| formula | space group | theory | result | measured |
|---|---|---|---|---|
| HfNi$_4$B$_4$ | P4$_2$/nmc | GGA-PBE | atomic volume 9.5 Å3/atom | - |
| La$_6$MgInC$_2$ | Fm$\bar{3}$m | r2SCAN+rVV10 | ρ$_{calc}$ 5.70 g/cm^3; E$_{coh}$ 4.81 eV atom⁻¹; total DOS at the Fermi energy 1.12 per eV per atom | - |
| Cs$_2$P$_4$S$_{11}$ | P1 | r2SCAN+rVV10 | ρ$_{calc}$ 2.75 g/cm^3; E$_{compound}$ − E$_{competing}$ phases 12 meV atom⁻¹; E$_{coh}$ 3.49 eV atom⁻¹ | - |
| K$_2$PdP$_2$ | Cmcm | r2SCAN+rVV10 | ρ$_{calc}$ 3.19 g/cm^3; E$_{compound}$ − E$_{competing}$ phases -64 meV atom⁻¹; E$_{coh}$ 3.30 eV atom⁻¹ | density = 3.142 g/cm³ (K2PdAs2 type, X-ray) |